formula  symmetry  system  functional  remark  result
MgZn2S3  Cm, #8  (010) surface, 17.2 Å slab  CHGNet 0.3.0 (machine-learned potential)  -  surface energy 0.40 J/m2
β-Ge3N4  P63/m  C substituting for N (site 1 of 2), 1 in 24  B3LYP  doubtful  calculated max. energy gap near E_F 2.730 eV